First-principles data

crystal	symmetry	system	theory	result
Ta2N	P-31m	Mo substituting for Ta, 1 in 18	r2SCAN meta-GGA	lattice parameter along the a axis 5.276 Å; c-axis length 4.935 Å; avg. dopant–NN distance (3 neighbors) 2.143 Å; per-atom volume change ΔV/V$_{0}$ -0.442 %
tetragonal Al$_{2}$Ta$_{3}$ (1 0 0) surface	No. 127	17.3 Å thick layer	HSE06 hybrid DFT	work function Φ 4.29 eV